Simulation summary

r2SCAN gives an In atom (neighbours O at 2.13, 2.13, 2.21, 2.21 and 2.26 Å; nearest metal Zn at 3.11 Å; 4.39 Å from the defect) at an O vacancy holding two H (charge +1; as H2; the missing O was bonded to 2 In and 1 Ga; nearest metals In at 2.1 Å, Ga at 2.3 Å, In at 3.0 Å, Ga at 3.7 Å and Ga at 3.8 Å) in amorphous InGaZnO4 (remark: a learned potential made the glass; it may ionize in a larger cell; this form is never the stable one in HSE06) a local s spin magnetization inside the PAW sphere of 0.004 electrons, an atomic p spin population (PAW sphere) of 0.000 electrons and a spin-up minus spin-down d occupation in the atom's PAW sphere of 0.000 electrons.